Computed values

Calculations on the reaction MoO(OH)* → MoO* + OH* on Mo/Si-terminated tetragonal MoSi2(110) with harmonic transition-state theory on r²SCAN+rVV10//rev-vdW-DF2 (remark: the same calculation in rev-vdW-DF2 missed its lab check on barriers) yield a log10 of the forward rate coefficient in s⁻¹ at 200 °C of -7.3, a log10 of the forward rate coefficient in s⁻¹ at 300 °C of -3.8, a log10 of the forward rate coefficient in s⁻¹ at 400 °C of -1.3 and a base-10 logarithm of the per-site reverse rate constant in s⁻¹ at 300 °C and unit coverages of 7.7.

Calculations on the reaction CH2C(CH)O* + O* → CH2C(C)O* + OH* on Ru(10-11) with harmonic transition-state theory on RPBE//rev-vdW-DF2 yield a log10 of the site-normalized forward rate constant in s⁻¹ at unit coverages, 200 °C of -0.9, a log10 of the site-normalized forward rate constant in s⁻¹ at unit coverages, 300 °C of 1.5, a log10 of the site-normalized forward rate constant in s⁻¹ at unit coverages, 400 °C of 3.3 and a base-10 logarithm of the per-site reverse rate constant in s⁻¹ at 300 °C and unit coverages of 3.0.

Calculations on SiHCl3* → SiHCl2* + Cl* on Mo(110) with harmonic transition-state theory on RPBE//rev-vdW-DF2 (remark: the path may rise further; it probably has a faster way to split; only an estimate, as no saddle converged; further bonds break past the saddle; the reactant is unbound in this method, so this means little) yield a log10 of the forward rate coefficient in s⁻¹ at 200 °C of 13.0, a log10 of the forward rate coefficient in s⁻¹ at 300 °C of 13.1 and a log10 of the forward rate coefficient in s⁻¹ at 400 °C of 13.1.

Calculations on the surface reaction CH2CH* → C2H2* + H* on the Ni-terminated δ-Ni2Si(100) surface (axes b < a < c) with harmonic transition-state theory on r²SCAN+rVV10//rev-vdW-DF2 (remark: the same calculation in rev-vdW-DF2 missed its lab check on barriers) yield a log10 of the forward rate coefficient in s⁻¹ at 200 °C of 3.7, a log10 of the forward rate coefficient in s⁻¹ at 300 °C of 5.3, a log10 of the forward rate coefficient in s⁻¹ at 400 °C of 6.5 and a base-10 logarithm of the per-site reverse rate constant in s⁻¹ at 300 °C and unit coverages of 7.2.